First-principles data

According to a dielectric-dependent hybrid + SOC, the β-(InxGa1−x)2O3 (x = 0.125)/β-AlInxGa1−xO3 (x = 0.25) interface on a (001) β-Ga2O3 substrate has an electron barrier from the first layer into the second of 0.701 eV, a theoretical first layer's gap of 4.863 eV and a theoretical second layer's gap of 5.706 eV.
According to r2SCAN+rVV10, P4/mmm NbRu(101) on P63/mmc Hf(10-11) has a work of separation of 4.28 J/m², a shortest distance across of 2.61 Å and a contact potential of 0.46 eV.
According to r2SCAN+rVV10 with HSE06 band edges, F-43m CdS(110) on F-43m InAs(110) has a valence offset (film less substrate) of -1.31 eV and a conduction offset (film less substrate) of 0.51 eV.
At the r2SCAN+rVV10 level, NaTaO3(120) covered by Cu(111) (remark: this method failed a lab check: a work of adhesion's change between two substrates) shows a work of separation of 0.54 J/m², a work of adhesion (at most twice the metal's surface energy) of 0.54 J/m² and a contact angle of 135 degrees.
At the r2SCAN meta-GGA level, VRh3 on top of Cd2SeTe(001) shows an interface energy of 0.50 J/m².
According to r2SCAN+rVV10, tetragonal zirconia-structured HfO2(101) covered by Al(111) has a spacing of 2.15 Å.
At the r2SCAN meta-GGA level, amorphous PrO0.91N0.39 on a Si substrate (remark: a learned potential made the glass; this method failed its lab check) shows an insulator density of 6.056 g/cm³ and an insulator's optical permittivity of 5.575.
At the r2SCAN+rVV10 level, ZnTe(110) (F-43m) deposited on CdZnTe2(100) (P-4m2) [zincblende (110)], coincidence cell 2 (remark: not checked against measurements) shows a valence offset (film less substrate) of -0.02 eV and a conduction offset (film less substrate) of 0.44 eV.
According to r2SCAN+rVV10 with dielectric-dependent hybrid r2SCAN band edges, MgSiAs2(110) (I-42d) deposited on ZnSnP2(110) (I-42d) (remark: this method missed its lab check) has a valence offset (film less substrate) of -0.33 eV and a conduction offset (film less substrate) of -0.13 eV.
According to r2SCAN+rVV10 with HSE06 band edges, I4/mmm MoSi2(001) on I-42m Zr3GeO8(001) (remark: this method failed a lab check: a barrier's change between two metals on one substrate) has an electron barrier of 1.62 eV and a hole barrier of 4.10 eV.
According to r2SCAN+rVV10, Nb2C(0001) covered by AgMg(110) has a work of separation of 3.21 J/m², a work of adhesion (at most twice the metal's surface energy) of 2.18 J/m², a contact angle of 0 degrees and a spacing of 2.44 Å.
According to r2SCAN meta-GGA, Ni3Ge on top of GaN(000-1) has an interface energy of 1.82 J/m².
At the r2SCAN with HSE06 band edges level, Ta3Sb on CdS(0001) (remark: this method failed its lab check) shows an electron barrier of 0.15 eV and a hole barrier of 2.01 eV.
At the r2SCAN+rVV10 level, CaF2(110) (Fm-3m) covered by ZnF2(110) (P42/mnm) shows a work of separation of 0.72 J/m², a shortest distance across of 1.92 Å and an interface dipole of 2.08 eV.
According to r2SCAN+rVV10 with HSE06 band edges, the LaRu2(100) (Fd-3m)/Sm2O2S(01-11) (P-3m1) contact (remark: this method failed a lab check: a barrier's change between two metals on one substrate; 4f levels left out) has an electron barrier of 1.21 eV and a hole barrier of 2.72 eV.
At the r2SCAN+rVV10 level, P41212 SiO2(101) on monolayer WS2 (remark: this method missed its lab check) shows a static permittivity of the film's bulk crystal along the normal of 4.01 and an electronic permittivity of the film's bulk crystal along the normal of 2.25.